First-principles data

Q: What does DFT-PBEsol give for TlScSe<sub>2</sub> [R-3m] (-2.4% [0001] uniaxial strain)?
A: The total energy per atom referenced to zero strain is 3.322 meV per atom and the uniaxial stress (+ tensile, − compressive) is -1.721 GPa.

Q: What does rigid-ion Morse (force field) give for barium metasilicate [Amm2] (-1% isotropic strain within the (001) plane)?
A: The total energy per atom referenced to zero strain is 2.181 meV per atom and the average in-plane stress (tensile positive) is -2.657 GPa.